Simulation summary

r2SCAN predicts that the 197Au Mössbauer spectrum of Hf3Au2Zn4 (C2/m) has a quadrupolar splitting for Au of 2.42 mm/s, a zz component of the Au electric-field-gradient tensor in its principal axis system of 22.8 ×10²¹ V/m² and an electric field gradient asymmetry η at the gold nucleus of 0.09.
r2SCAN gives the 193Ir Mössbauer spectrum of HfNiRhIr (Pmmm) a quadrupolar splitting for Ir of 1.80 mm/s, a zz component of the Ir electric-field-gradient tensor in its principal axis system of 10.2 ×10²¹ V/m² and an electric field gradient asymmetry η at the iridium nucleus of 0.96.
r2SCAN predicts that the 193Ir Mössbauer spectrum of Zr4Ni3Ir (Pmm2) has a quadrupolar splitting for Ir of 4.24 mm/s, a zz component of the Ir electric-field-gradient tensor in its principal axis system of 25.9 ×10²¹ V/m² and an electric field gradient asymmetry η at the iridium nucleus of 0.63.
r2SCAN predicts that the 197Au Mössbauer spectrum of Cu2AuZn3 (Cmmm) has a quadrupolar splitting for Au of 0.97 mm/s, a zz component of the Au electric-field-gradient tensor in its principal axis system of 9.13 ×10²¹ V/m² and an electric field gradient asymmetry η at the gold nucleus of 0.10.
r2SCAN predicts that the 197Au Mössbauer spectrum of Y2Ni3AuGe4 (P-4m2) has a quadrupolar splitting for Au of -0.34 mm/s, a zz component of the Au electric-field-gradient tensor in its principal axis system of -3.18 ×10²¹ V/m² and an electric field gradient asymmetry η at the gold nucleus of 0.00.
r2SCAN gives the 197Au Mössbauer spectrum of Mg2RhAu4 (I4/mmm) a quadrupolar splitting for Au of -3.00 mm/s, a zz component of the Au electric-field-gradient tensor in its principal axis system of -25.9 ×10²¹ V/m² and an electric field gradient asymmetry η at the gold nucleus of 0.76.
r2SCAN gives the 197Au Mössbauer spectrum of SrAgAuGa2 (Imm2) a quadrupolar splitting for Au of 2.18 mm/s, a zz component of the Au electric-field-gradient tensor in its principal axis system of 20.4 ×10²¹ V/m² and an electric field gradient asymmetry η at the gold nucleus of 0.20.
r2SCAN predicts that the 193Ir Mössbauer spectrum of TiFeCo2Ir2Al2 (P-4m2) has a quadrupolar splitting for Ir of -0.91 mm/s, a zz component of the Ir electric-field-gradient tensor in its principal axis system of -5.15 ×10²¹ V/m² and an electric field gradient asymmetry η at the iridium nucleus of 0.97.
r2SCAN predicts that the 193Ir Mössbauer spectrum of Y2Ni15Ir2 (R-3m) has a quadrupolar splitting for Ir of 1.08 mm/s, a zz component of the Ir electric-field-gradient tensor in its principal axis system of 7.00 ×10²¹ V/m² and an electric field gradient asymmetry η at the iridium nucleus of 0.00.
r2SCAN gives the 197Au Mössbauer spectrum of YAuSnS3 (Pnma) a quadrupolar splitting for Au of -5.17 mm/s, a zz component of the Au electric-field-gradient tensor in its principal axis system of -48.7 ×10²¹ V/m² and an electric field gradient asymmetry η at the gold nucleus of 0.01.
r2SCAN gives the 197Au Mössbauer spectrum of BaAuSnGe2 (I4mm) a quadrupolar splitting for Au of -0.05 mm/s.
r2SCAN gives the 197Au Mössbauer spectrum of BaAuGa (P63/mmc) a quadrupolar splitting for Au of 3.48 mm/s, a zz component of the Au electric-field-gradient tensor in its principal axis system of 32.8 ×10²¹ V/m² and an electric field gradient asymmetry η at the gold nucleus of 0.06.
r2SCAN+rVV10 gives the 197Au Mössbauer spectrum of AuAlSe2 (I-42m) a quadrupolar splitting for Au of -5.65 mm/s, a zz component of the Au electric-field-gradient tensor in its principal axis system of -50.2 ×10²¹ V/m² and an electric field gradient asymmetry η at the gold nucleus of 0.61.
r2SCAN+rVV10 gives the 197Au Mössbauer spectrum of KAuSe2 (P4/mbm) a quadrupolar splitting for Au of 2.39 mm/s, a zz component of the Au electric-field-gradient tensor in its principal axis system of 22.0 ×10²¹ V/m² and an electric field gradient asymmetry η at the gold nucleus of 0.39.
r2SCAN predicts that the 193Ir Mössbauer spectrum of IrPdPt (C2/m) has a quadrupolar splitting for Ir of -0.37 mm/s, a zz component of the Ir electric-field-gradient tensor in its principal axis system of -2.29 ×10²¹ V/m² and an electric field gradient asymmetry η at the iridium nucleus of 0.55.
r2SCAN gives the 197Au Mössbauer spectrum of CaPd3Au2 (P6/mmm) a quadrupolar splitting for Au of -2.51 mm/s, a zz component of the Au electric-field-gradient tensor in its principal axis system of -23.7 ×10²¹ V/m² and an electric field gradient asymmetry η at the gold nucleus of 0.00.
r2SCAN gives the 193Ir Mössbauer spectrum of La3IrC4 (C2/m) a quadrupolar splitting for Ir of -9.28 mm/s, a zz component of the Ir electric-field-gradient tensor in its principal axis system of -59.7 ×10²¹ V/m² and an electric field gradient asymmetry η at the iridium nucleus of 0.22.
r2SCAN predicts that the 197Au Mössbauer spectrum of Sr2AuAl7 (P4mm) has a quadrupolar splitting for Au of -1.62 mm/s, a zz component of the Au electric-field-gradient tensor in its principal axis system of -15.3 ×10²¹ V/m² and an electric field gradient asymmetry η at the gold nucleus of 0.00.
r2SCAN predicts that the 197Au Mössbauer spectrum of ScAuIn2 (P4/mmm) has a quadrupolar splitting for Au of 0.62 mm/s, a zz component of the Au electric-field-gradient tensor in its principal axis system of 5.88 ×10²¹ V/m² and an electric field gradient asymmetry η at the gold nucleus of 0.00.
r2SCAN predicts that the 193Ir Mössbauer spectrum of RbFeIrAs2 (I-4m2) has a quadrupolar splitting for Ir of 1.87 mm/s, a zz component of the Ir electric-field-gradient tensor in its principal axis system of 12.1 ×10²¹ V/m² and an electric field gradient asymmetry η at the iridium nucleus of 0.01.
r2SCAN gives the 193Ir Mössbauer spectrum of BaIr2In3 (Cmcm) a quadrupolar splitting for Ir of -2.83 mm/s, a zz component of the Ir electric-field-gradient tensor in its principal axis system of -18.4 ×10²¹ V/m² and an electric field gradient asymmetry η at the iridium nucleus of 0.06.
r2SCAN gives the 197Au Mössbauer spectrum of MnAuGa (Immm) a quadrupolar splitting for Au of 2.47 mm/s, a zz component of the Au electric-field-gradient tensor in its principal axis system of 22.8 ×10²¹ V/m² and an electric field gradient asymmetry η at the gold nucleus of 0.37.
r2SCAN gives the 197Au Mössbauer spectrum of Ni6Au2NS (R-3m) a quadrupolar splitting for Au of 0.33 mm/s, a zz component of the Au electric-field-gradient tensor in its principal axis system of 3.11 ×10²¹ V/m² and an electric field gradient asymmetry η at the gold nucleus of 0.00.
r2SCAN gives the 197Au Mössbauer spectrum of Sr2AuIn7 (P-4m2) a quadrupolar splitting for Au of -1.33 mm/s, a zz component of the Au electric-field-gradient tensor in its principal axis system of -12.5 ×10²¹ V/m² and an electric field gradient asymmetry η at the gold nucleus of 0.00.
r2SCAN predicts that the 197Au Mössbauer spectrum of Fe4Au (I4/m) has a quadrupolar splitting for Au of 1.76 mm/s, a zz component of the Au electric-field-gradient tensor in its principal axis system of 16.6 ×10²¹ V/m² and an electric field gradient asymmetry η at the gold nucleus of 0.00.
r2SCAN predicts that the 193Ir Mössbauer spectrum of Ir (R-3m) has a quadrupolar splitting for Ir of -0.14 mm/s, a zz component of the Ir electric-field-gradient tensor in its principal axis system of -0.88 ×10²¹ V/m² and an electric field gradient asymmetry η at the iridium nucleus of 0.00.
r2SCAN gives the 197Au Mössbauer spectrum of MgAu3 (P63/mmc) a quadrupolar splitting for Au of -0.75 mm/s, a zz component of the Au electric-field-gradient tensor in its principal axis system of -6.37 ×10²¹ V/m² and an electric field gradient asymmetry η at the gold nucleus of 0.86.
r2SCAN+rVV10 gives the 197Au Mössbauer spectrum of AgAuSnSe4 (Imma) a quadrupolar splitting for Au of 0.70 mm/s, a zz component of the Au electric-field-gradient tensor in its principal axis system of 6.47 ×10²¹ V/m² and an electric field gradient asymmetry η at the gold nucleus of 0.36.
r2SCAN gives the 197Au Mössbauer spectrum of MgAu2Al (P4/mmm) a quadrupolar splitting for Au of -0.48 mm/s, a zz component of the Au electric-field-gradient tensor in its principal axis system of -4.52 ×10²¹ V/m² and an electric field gradient asymmetry η at the gold nucleus of 0.08.
r2SCAN predicts that the 197Au Mössbauer spectrum of Ca5Au2In (I4/mcm) has a quadrupolar splitting for Au of -1.65 mm/s, a zz component of the Au electric-field-gradient tensor in its principal axis system of -15.5 ×10²¹ V/m² and an electric field gradient asymmetry η at the gold nucleus of 0.14.
r2SCAN predicts that the 193Ir Mössbauer spectrum of VNiRhIr (Pmmm) has a quadrupolar splitting for Ir of 1.75 mm/s, a zz component of the Ir electric-field-gradient tensor in its principal axis system of 11.0 ×10²¹ V/m² and an electric field gradient asymmetry η at the iridium nucleus of 0.48.
r2SCAN predicts that the 193Ir Mössbauer spectrum of Hf3Co2Ir (P4/mmm) has a quadrupolar splitting for Ir of -2.34 mm/s, a zz component of the Ir electric-field-gradient tensor in its principal axis system of -15.2 ×10²¹ V/m² and an electric field gradient asymmetry η at the iridium nucleus of 0.00.